Q: What does r²SCAN give for Si: silicon with 1 As, 1 F and 2 H added, and 2 Si removed, structure 2be13a?
A: The energy from the start is -1.83 eV.

Task: estimate the PBEsol result for HfO2: monoclinic HfO2 with 2 Al and 2 H added, and 2 Hf and 1 O removed, in charge state +2, structure ff20cb.
Answer: energy from the start -0.95 eV